Calculations on a freestanding anatase (I41/amd) TiO2 (001) slab with 5 cation layers (bare) with r²SCAN on r²SCAN+rVV10 geometries (remark: not checked against measurements; these methods wrongly put other TiO2 phases below rutile) yield a total energy referenced to the bulk rutile structure (space group P42/mnm) of 375.8 meV per cation and a total energy of the uncleaved crystal relative to that of bulk rutile (space group P42/mnm) of -42.5 meV per cation.